First-principles data

Cu2SrAsSb (P4/nmm), (1 0 0) slab, 8.8 Å film / r2SCAN+SOC / WF 4.12 eV
ordered PbS0.2Se0.6Te0.2 (Cm) / r2SCAN meta-GGA / theoretical smallest direct gap 0.775 eV
ordered AlP0.875As0.125 (Amm2) / HSE06 hybrid DFT / theoretical maximum gap around the Fermi energy 2.135 eV / theoretical electronic gap between occupied and empty levels 2.135 eV
La2Pt3Zn2 (P21/m) / HSE03 / density of states within about 0.4 eV of the Fermi energy 0.450 states/eV per atom
PdRb2F3Cl (Amm2) / OFR2 / theoretical maximum gap around the Fermi energy 1.843 eV / theoretical electronic gap between occupied and empty levels 1.644 eV
ScYMg (P4/nmm), (1 0 0) slab, 6.7 Å film / v2-sregTM / theoretical energy gap 0.00 eV
Ru3ZrC (Pm-3m), Na_Zr defect, 1 in 8 / r2SCAN+D3(BJ) / density of states within about 0.4 eV of the Fermi energy 0.353 states/eV per atom
YRhPdZn (F-43m), (110) surface, 9.1 Å film / DFT-LDA (remark: doubtful) / density of states within about 0.2 eV of the Fermi energy 0.486 states/eV per atom
Al2Pt3La (Cmcm), neutral V_La defect, 24-atom cell, from the pure elements / DFT (PBEsol) / ΔEf 4.79 eV
SrO4Cl2, isolated sheet / DFT-LDA / ionization potential 4.98 eV
Hf2ZrTiTe8 (C2/m) / r2SCAN+rVV10 / average volume per atom 30.0 Å³/atom
Rh5Ir3 (P4/mmm), (1 1 0) slab, 9.5 Å film / r2SCAN meta-GGA / E_surf 2.87 J/m2